Calculated properties

V$_{3}$C$_{4}$ in Immm
functional: r²SCAN
remark: doubtful: the cell's symmetry or starting geometry may have kept it from a lower structure
E$_{f}$: 0.3 eV/atom

potassium hexafluorophosphate in R-3
functional: PBEsol
E$_{f}$: -2.8 eV/atom
experiment: KPF6 (phase not stated): formation enthalpy -3.0453 eV/atom

Ca$_{3}$MnCuO$_{5}$ in Imm2
functional: r²SCAN
E$_{f}$: -2.5 eV/atom

ZnSiSe$_{3}$ in R-3
functional: r2SCAN+D3(BJ)
E$_{f}$: -0.4 eV/atom